Q: What does r2SCAN+rVV10 give for W_Mg (site 1 of 2) in magnesium orthovanadate (Mg3V2O8) in No. 64 (1-in-6 replacement) (remark: doubtful: differences from other cells or methods may come from unequal k-meshes, smearings or other settings)?
A: The highest spin magnetic moment among all atomic sites is 0.964 Bohr magnetons.

Q: What does BEEF-vdW give for the (110) L21 NbCo2Ga surface (6.2 Å thick layer) (remark: doubtful)?
A: The highest spin magnetic moment among all atomic sites is 0.325 Bohr magnetons.

Task: estimate the r2SCAN+rVV10 result for a nanosheet of VPt3S2Se6.
Answer: highest spin magnetic moment among all atomic sites 1.267 Bohr magnetons

Q: What does PBEsol give for the (11-20) surface plane of potassium chromium disulfide (KCrS2) in No. 164 (5.4 Å thick layer)?
A: The highest spin magnetic moment among all atomic sites is 2.745 Bohr magnetons.

Task: estimate the LDA result for a (010) film of Ca2MnO4 (about 14 Å thick (on the ordered crystal's own axes), with Mg for the outermost Ca).
Answer: highest spin magnetic moment among all atomic sites 3.023 Bohr magnetons

Q: What does PBEsol give for the (11-20) surface of hexagonal CsVCl3 in P63/mmc (7.2 Å film) (remark: not the ground state)?
A: The highest spin magnetic moment among all atomic sites is 1.868 Bohr magnetons.

Task: estimate the r2SCAN+D3(BJ) result for a neutral K vacancy (6-fold site) in K3NaP2O6F2 in P-3m1 (28-atom cell).
Answer: highest spin magnetic moment among all atomic sites 0.121 Bohr magnetons

Task: estimate the PBEsol result for ZnCr2GeO6 in R3.
Answer: highest spin magnetic moment among all atomic sites 2.559 Bohr magnetons

Q: What does HSE03 give for the hafnium niobium vanadium oxide HfNbV2O8 in No. 8?
A: The highest spin magnetic moment among all atomic sites is 1.415 Bohr magnetons.

Q: What does r2SCAN give for MoGaO4 in I41md?
A: The highest spin magnetic moment among all atomic sites is 0.611 Bohr magnetons.

Task: estimate the PBEsol+SOC result for GdVO4 in I41/amd.
Answer: highest spin magnetic moment among all atomic sites 6.742 Bohr magnetons and magnitude of the largest atomic orbital magnetic moment 0.013 Bohr magnetons

Task: estimate the HSE06 result for EuS2 in Immm.
Answer: highest spin magnetic moment among all atomic sites 6.040 Bohr magnetons

Q: What does r2SCAN give for the (11-20) surface plane of magnesium indium vanadium chloride MgInVCl6 in No. 149 (9.5 Å thick layer) (remark: doubtful: the result may have an error that comes from the set-up or the analysis)?
A: The highest spin magnetic moment among all atomic sites is 1.830 Bohr magnetons.

Q: What does AM05 give for Ca2MnSbO6 in No. 12 (remark: not the ground state)?
A: The highest spin magnetic moment among all atomic sites is 3.487 Bohr magnetons.

Q: What does BEEF-vdW give for CuZnP2O7 in No. 15?
A: The highest spin magnetic moment among all atomic sites is 0.658 Bohr magnetons.

Q: What does HSE06 give for the silver copper manganese selenide AgCu2MnSe4 in No. 121?
A: The highest spin magnetic moment among all atomic sites is 4.064 Bohr magnetons.

Task: estimate the HSE06+D3(BJ) result for the vanadium niobium molybdenum sulfide V2NbMoS8 in No. 44.
Answer: highest spin magnetic moment among all atomic sites 1.163 Bohr magnetons

Q: What does r2SCAN+rVV10 give for the manganese palladium oxide MnPdO4 in No. 14?
A: The highest spin magnetic moment among all atomic sites is 2.510 Bohr magnetons.

Task: estimate the HSEsol result for the (100) surface plane of calcium manganese fluoride CaMnF6 in No. 12 (7.8 Å thick layer) (remark: doubtful: the result may have an error that comes from the set-up or the analysis).
Answer: highest spin magnetic moment among all atomic sites 2.577 Bohr magnetons

Q: What does PBEsol give for a nanosheet of CuC4N2H4Cl2?
A: The highest spin magnetic moment among all atomic sites is 0.531 Bohr magnetons.

Q: What does vdW-DF-cx give for Mg7NiO8 in P4/mmm (remark: doubtful: the moment doesn't fit the electron count, so bands are partly filled on this k-mesh)?
A: The highest spin magnetic moment among all atomic sites is 1.177 Bohr magnetons.

Q: What does BEEF-vdW give for Li2MnSnSe4 in I-4?
A: The highest spin magnetic moment among all atomic sites is 4.246 Bohr magnetons.

Q: What does r2SCAN give for the (11-20) surface of Mg2NiO3 in P-3m1 (4.5 Å film)?
A: The highest spin magnetic moment among all atomic sites is 1.255 Bohr magnetons.

Task: estimate the r2SCAN result for the (010) surface plane of iridium indium bismuth oxide IrIn2BiO8 in No. 65 (3.5 Å thick layer) (remark: not the ground state).
Answer: highest spin magnetic moment among all atomic sites 0.812 Bohr magnetons

Q: What does PBEsol+SOC give for Ba3Hf2MnO9 in P-3m1?
A: The highest spin magnetic moment among all atomic sites is 2.666 Bohr magnetons and the magnitude of the largest atomic orbital magnetic moment is 0.029 Bohr magnetons.

Q: What does SCAN+rVV10 give for the (11-20) SrNiTeO6 surface in No. 149 (5.0 Å thick layer)?
A: The highest spin magnetic moment among all atomic sites is 0.937 Bohr magnetons.

Task: estimate the r2SCAN result for the (11-20) surface plane of rubidium chromium vanadium chloride RbCrVCl6 in No. 149 (12.4 Å thick layer).
Answer: highest spin magnetic moment among all atomic sites 3.168 Bohr magnetons

Q: What does r2SCAN+D3(BJ)-ATM give for N_O (3-fold site) in antarcticite (CaH12O6Cl2) (1-in-12 replacement) (remark: doubtful: the result may have an error that comes from the set-up or the analysis)?
A: The highest spin magnetic moment among all atomic sites is 0.317 Bohr magnetons.

Task: estimate the PBEsol result for the (11-20) surface plane of barium manganese tungsten oxide BaMnWO6 in No. 149 (10.2 Å thick layer).
Answer: highest spin magnetic moment among all atomic sites 2.509 Bohr magnetons

Task: estimate the PBEsol result for the (100) surface plane of rubidium silver vanadium selenide Rb2AgVSe4 in No. 70 (5.9 Å thick layer).
Answer: highest spin magnetic moment among all atomic sites 1.786 Bohr magnetons

Task: estimate the SCAN+rVV10 result for H4CoO2Br2 in No. 12.
Answer: highest spin magnetic moment among all atomic sites 2.638 Bohr magnetons

Q: What does PBEsol give for H substituting for O (next to 2 Sc and 1 Ta) in wolframite-type ScTaO4 in P2/c (1 in 16) (remark: doubtful: two programs disagree under PBEsol)?
A: The highest spin magnetic moment among all atomic sites is 0.282 Bohr magnetons.